Simulation summary

SiO<sub>2</sub> on (11-20)-oriented SiC (4H polytype), Si vacancy (charge +1; spin moment 1 μB; 0.7 Å into the 4H-SiC from the interface; nearest its centre are C at 0.4 Å, O at 1.4 Å and C at 1.6 Å) in a stack
functional: PBEsol on HSE06 geometries
remark: atoms' shifts narrowly missed their lab check; one small model of the interface; includes a wider rearrangement of the stack; atoms move off their sites
defect-induced Si 2p BE shift without final-state effects (one atom 3.1 Å from the defect center, lower signed value of the 2 site types there): 0.38 eV
defect-induced initial-state Si 2p binding-energy shift for one atom 3.1 Å from the defect center (higher-valued of 2 site types at that distance): 0.59 eV
Si 2p ΔBE due to the defect (initial state, single atom, r = 3.2 Å from the defect centre): 1.41 eV
Si 2p ΔBE due to the defect (initial state, single atom, r = 3.3 Å from the defect centre): 0.53 eV
C 1s ΔBE due to the defect (initial state, single atom, r = 3.6 Å from the defect centre): 0.79 eV

Si<sub>3</sub>N<sub>4</sub> capped with SiO<sub>2</sub>, Si dangling bond (backed by two N and one O) with As in place of the Si (charge 0; 0.4 Å into the amorphous Si3N4 from the interface; nearest its centre are As at 0.0 Å, O at 1.8 Å and N at 1.8 Å) in a stack
functional: PBEsol on HSE06 geometries
remark: atoms' shifts narrowly missed their lab check; one small model of the interface
Si 2p ΔBE due to the defect (initial state, single atom, r = 3.7 Å from the defect centre): 0.05 eV
N 1s ΔBE due to the defect (initial state, single atom, r = 3.7 Å from the defect centre): -0.08 eV

Si2N2O on Si(001), N vacancy (charge +1; 3.2 Å into the amorphous Si2N2O from the interface; nearest its centre are Si at 1.5 Å, Si at 1.8 Å and O at 2.4 Å) in a stack
functional: PBEsol on HSE06 geometries
remark: atoms' shifts narrowly missed their lab check; one small model of the interface
Si 2p ΔBE due to the defect (initial state, single atom, r = 3.4 Å from the defect centre): 0.08 eV
defect-induced Si 2p BE shift without final-state effects (one atom 3.5 Å from the defect center, lower signed value of the 2 site types there): 0.14 eV
defect-induced initial-state Si 2p binding-energy shift for one atom 3.5 Å from the defect center (higher-valued of 2 site types at that distance): 0.39 eV

o-HfO<sub>2</sub>(100) on a-SiO<sub>2</sub>, interstitial H (charge +1; 1.4 Å into the amorphous SiO2 from the interface; nearest its centre are H at 0.0 Å, O at 1.0 Å and O at 2.1 Å) in a stack
functional: PBEsol on HSE06 geometries
remark: atoms' shifts narrowly missed their lab check; one small model of the interface
Si 2p ΔBE due to the defect (initial state, single atom, r = 2.9 Å from the defect centre): 0.60 eV
Si 2p ΔBE due to the defect (initial state, single atom, r = 3.0 Å from the defect centre): 0.50 eV
O 1s ΔBE due to the defect (initial state, single atom, r = 3.0 Å from the defect centre): 0.71 eV
Hf 4f ΔBE due to the defect (initial state, single atom, r = 3.0 Å from the defect centre): 0.59 eV
O 1s ΔBE due to the defect (initial state, single atom, r = 3.1 Å from the defect centre): 0.61 eV
mean initial-state O 1s core-level shift (CLS) in binding energy due to the defect for 2 atoms at 3.2 Å from its centre (lower in value of 2 inequivalent sets there): 0.25 eV